crystal & space group & case & method & remark & result \\
\hline
BiSbO$_2$I$_2$ & Cm & - & r2SCAN+rVV10 & - & E$_{form}$ -1.02 eV/atom \\
TaNbS$_6$ & Pm & wavelength: 633, thickness: 10 & r2SCAN, from the optical spectrum & - & plasma frequency of the conduction electrons 3.92 eV \\
CsPa$_2$S$_6$ & P4/mmm & - & r2SCAN+rVV10 & - & E$_{form}$ -1.51 eV/atom \\
BiCdO$_2$Br & I4mm & - & r2SCAN+D3 & - & total width of the hyperbolic bands 250 cm^-1; lowest optic-mode frequency ω$_{opt}$,min 29 cm^-1 \\
TlInBi & Imm2 & - & r2SCAN & - & cell volume per atom 31.0 Å³ per atom \\
NbSeS & P6$_3$mc & - & LDA & - & cell volume per atom 18.9 Å³ per atom \\
Sr2PdGa3 & P-6m2 & wavelength: 633, thickness: 10 & PBEsol & - & spectrally averaged (700–1350 nm) volume-normalised absorption of a small nanosphere in water 7.6 μm² per μm³; average interband ε$_2$ from 800 to 2500 nm 18.1 \\
AuBe12 & I4/mmm & - & PBE & - & lowest intraband plasma frequency over all polarization directions 4.25 eV; intraband plasma frequency maximised over crystal directions 5.03 eV; root-mean-square Fermi speed ⟨v_F²⟩^(1/2) 5.47 10⁵ m/s; ρλ product 14.1 10⁻¹⁶ Ω m²; (ρλ)_min (best transport axis) 11.9 10⁻¹⁶ Ω m²; ρλ along the worst axis 15.5 10⁻¹⁶ Ω m² \\
BiSbI2 & C2/m & - & r2SCAN+rVV10 & - & largest principal effective mass of holes 0.95 m0; splitting between the top two valence bands at the VBM 0.66 eV; minimum CB to CB+1 separation ΔE$_{min}$ around the CBM 0.23 eV; minimum splitting between the top two valence bands near the VBM 0.53 eV; average effective mass of the heavier carrier 0.56 m0 \\
Nb3Mo2 & I4/mmm & - & r2SCAN & - & solar absorptivity of a planar surface 32 %; −Re(ε)/Im(ε) at a wavelength of 633 nm 0.12; reflectance R at λ = 633 nm 61 %; visible light transmittance of a 10 nm thick film 16 % \\
potarite (PdHg) & - & - & r2SCAN with the coupling to phonons & - & r2SCAN Sommerfeld coefficient 1.32 mJ/(mol K²) \\
ScRh$_4$Be$_6$ & P$\bar{6}$m2 & - & r2SCAN & - & net magnetization 0.00 μB/atom \\
LuAlF$_6$ & Pn$\bar{3}$ & - & r2SCAN & without LO-TO splitting & highest-frequency Γ mode without LO–TO splitting 660 cm^-1 \\
LaRhGeO & P4/nmm & - & r2SCAN & - & calculated band-gap energy 0.00 eV \\
CoAs2 & P21/c & temperature: 300 & Boltzmann equation in PET-MAD, on a structure that the potential relaxed and DFT didn't & - & off-diagonal fraction κ$_{OD}$/κ$_L$ at room temperature (phonon Boltzmann transport, MLFF) 1 %; Γ$_{4ph}$/Γ$_{total}$ of heat-carrying modes (300 K, BTE, ML potential) 5 %; phonon MFP at 50% of cumulative κ$_L$ at room temperature from the Boltzmann transport equation with an MLIP 66.3 nm \\
SrNiN & P4$_2$/mmc & - & anisotropic Eliashberg theory in PBEsol & - & T$_c$ (aniso. Eliashberg) 0.0 K \\